| compound | space group | case | theory | remark | result | measured |
|---|---|---|---|---|---|---|
| monoclinic CuNiZr2 (1 0 0) | No. 11 | 9.9 Å thin film | r2SCAN meta-GGA | - | γ_surf 2.1 J m-2 | - |
| AuInPd2Sn2 | - | thin (10-10)-oriented layer, thickness t ≈ 12 Å (ordered-cell indices) | HSE06 hybrid DFT | - | work function Φ 4.4 eV | - |
| cubic NiPbTh (1 1 0) | No. 216 | 11.6 Å thin film | GGA-PBEsol | - | γ_surf 1.4 J m-2 | - |
| orthorhombic Ag4Ge2Sr (1 0 0) | No. 65 | 4.4 Å thin film | r2SCAN meta-GGA | - | calculated bandgap energy 0.0 eV | - |
| monoclinic Ga2La2Ni3 | No. 11 | - | HSE06 hybrid DFT | - | density of states within about 0.4 eV of the Fermi energy 0.500 states/eV per atom | - |
| monoclinic Hf4Se8Te2Zr | No. 8 | - | r2SCAN+D3(BJ) | - | formation energy from the elements -1.4 eV atom⁻¹ | - |
| CdGaSbTe | R3m | (11-20) surface, 4.4 Å film | TASK | - | calculated bandgap energy 2.3 eV | - |
| tetragonal O3PbTi | No. 99 | point defect Hf_{Pb}, sublattice concentration 1/8 | PET-OMat-S (machine-learned potential) | - | energy of substitution -2.8 eV | - |
| trigonal F6Rb2Rh (11-20) | No. 164 | 11.8 Å thin film | r2SCAN meta-GGA | - | average nearest-neighbor distance 2.121 Å; film thickness (nucleus to nucleus) 11.29 Å; shortest interatomic distance d_min 1.867 Å | - |
| monoclinic Nb2PtS10Sn2 | No. 8 | - | r2SCAN+D3(BJ) | doubtful: the gap is so narrow that the bands may be crossed or inverted | calculated smallest valence-to-conduction band gap at the same k-point 0.238 eV | - |
| monoclinic SSe5Sn2Zr | No. 8 | point defect N_{S}, x_N = 25% | rVV10 | - | density of states within about 0.4 eV of the Fermi energy 0.409 states/eV per atom | - |
| Bi2Sb4S2Te7 | P3m1 | neutral S vacancy (3-fold site), 45-atom cell | B3LYP | - | calculated largest gap near E_F 0.500 eV; calculated HOMO-LUMO gap 0.500 eV | - |
| t-HfO2 | - | - | HSE06 hybrid DFT | - | length of lattice vector a 3.576 Å; c-axis length 5.185 Å; mass per unit volume 10.54 g/cm^3; average nearest-neighbor distance 2.064 Å; shortest interatomic distance d_min 2.064 Å | HfO2 (tetragonal, P42/nmc): density 10.01 g/cm³ (high-temperature phase) |
| hexagonal IrPZr | No. 189 | - | HSE06 hybrid DFT | - | density of states within about 0.2 eV of the Fermi energy 0.531 states/eV per atom | - |
| CsCl-type AlDy | - | - | HSEsol | - | density of states within about 0.2 eV of the Fermi energy 3.083 states/eV per atom; spin polarization P close to the Fermi level -91.64 %; highest spin moment of any atom 5.020 μ_B | - |
| orthorhombic In2O8SnTe (0 1 0) | No. 65 | 10.5 Å thin film | GGA-PBEsol | - | EA 6.4 eV | - |
| InSb-IV | No. 63 | - | DFT-LDA | - | density of states within about 0.4 eV of the Fermi energy 0.368 states/eV per atom | - |
| cubic CdLu4Pt | No. 216 | neutral point defect Vac_{Pt}, supercell size: 24 atoms | r2SCAN meta-GGA | - | average displacement of first-nearest-neighbor atoms away from the defect site -0.027 Å; maximum host-atom displacement 0.064 Å | - |
| rhombohedral CsS2Sc | No. 160 | point defect Sb_{S} (site 2 of 2), sublattice concentration 1/14 | RS-DDH | - | calculated largest gap near E_F 1.353 eV; calculated HOMO-LUMO gap 0.000 eV; net spin magnetization integrated over the cell 1 μ_B; highest spin moment of any atom 0.429 μ_B | - |
| hexagonal Cd3SSe2 (10-10) | No. 186 | 11.0 Å thin film | r2SCAN meta-GGA | - | valence band maximum below the vacuum level 6.0 eV | - |
| ScZnGaO4 | R3m | - | HSE06 hybrid DFT | - | calculated largest gap near E_F 4.167 eV; calculated HOMO-LUMO gap 4.167 eV | - |
| trigonal Co2Ga3Ni (10-10) | No. 164 | 7.0 Å thin film | HSE06 hybrid DFT | - | density of states within about 0.2 eV of the Fermi energy 0.259 states/eV per atom; spin polarization P close to the Fermi level -7.41 %; highest spin moment of any atom 1.862 μ_B | - |
| trigonal CoRh (11-20) | No. 164 | 7.8 Å thin film | HSE06 hybrid DFT | - | net magnetic moment μ 1.7 μ_B/atom | - |
| tetragonal AuPt3 (1 1 0) | No. 123 | 7.9 Å thin film | GGA-PBEsol | - | calculated bandgap energy 0.0 eV | - |